First-principles data

Compound, Case, Theory, Bader charge of one O atom 3.5 Å from the defect center [e], Bader charge of one O atom 3.6 Å from the defect center [e], Bader charge of one Si atom 3.7 Å from the defect center [e], "avg. Bader charge (2 O sites, 3.9 Å from defect center) [e]", Bader charge of one Si atom 4.0 Å from the defect center [e], "avg. Bader charge (2 O sites, 4.2 Å from defect center) [e]"
low quartz (silica), "pair made of substitutional As on the Si site and substitutional S on the O site (As_Si–S_O), charge -1", r2SCAN, -1.62, -1.62, 3.21, -1.62, 3.23, -1.62